## Y2Hf2RuIr3 (I4mm)
DFT (PBEsol) results
formation energy: -0.78 eV per atom